Simulation summary

Calculations on MoVS2Se2 (space group P3m1) with HSE12s yield a net magnetic moment μ of 0.2 μ_B/atom.

With LAK, we obtain for Ti2FeIr2PdAl2 (space group P-4m2) a net magnetic moment μ of 0.1 μ_B/atom.

With TASK, we obtain for DyMn2O6 (space group P-31m) a net magnetic moment μ of 0.0 μ_B/atom.

With r²SCAN, we obtain for Mn2RhB2 (space group Cmmm) (+3% shear strain between [010] and [001]) a net magnetic moment μ of 1.3 μ_B/atom.

Calculations on Ni$_{2}$Cu$_{3}$Ru (space group P3m1, no. 156) with LAK yield a net magnetic moment μ of 0.4 μ_B/atom.

With rev-vdW-DF2, we obtain for GaInTiY (space group F$\bar{4}$3m, no. 216) (remark: not the ground state) a net magnetic moment μ of 0.3 μ_B/atom.

With TM, we obtain for VHfSi$_{2}$O$_{7}$ (space group C2, no. 5) a net magnetic moment μ of 0.3 μ_B/atom.

Calculations on HfMnBr$_{6}$ (space group R$\bar{3}$, no. 148) with PBEsol yield a net magnetic moment μ of 0.6 μ_B/atom.

With r²SCAN+D3(BJ)+SOC, we obtain for Re$_{3}$TiS$_{6}$Te$_{2}$ (space group P3m1, no. 156) a net magnetic moment μ of 0.0 μ_B/atom.

With HSE06, we obtain for FeMnSi$_{4}$ (space group P4/mmm, no. 123) a net magnetic moment μ of 0.2 μ_B/atom.

With PBEsol+SOC, we obtain for FeBi$_{3}$O (space group Pm$\bar{3}$m, no. 221) (remark: not the ground state; doubtful) a net magnetic moment μ of 0.6 μ_B/atom.

With r²SCAN50, we obtain for Mn2OSe (space group Fdd2) a net magnetic moment μ of 0.0 μ_B/atom.

With mBEEF, we obtain for MnCuGa (space group P63/mmc) (+2.4% biaxial strain in the (11-20) plane) a net magnetic moment μ of 1.3 μ_B/atom.

With HSE06+D3(BJ), we obtain for MoTaS$_{3}$Te (space group P3m1, no. 156) (-1% biaxial strain parallel to (0001)) a net magnetic moment μ of 0.2 μ_B/atom.

Calculations on OsMn$_{2}$Si (space group Pmmm, no. 47) (-1.2% biaxial strain parallel to (100)) with PBEsol+SOC (remark: doubtful) yield a net magnetic moment μ of 0.5 μ_B/atom.

With HSE03, we obtain for CoFe$_{2}$B$_{2}$ (space group P2/m, no. 10) (remark: doubtful: the cell isn't fully relaxed) a net magnetic moment μ of 1.5 μ_B/atom.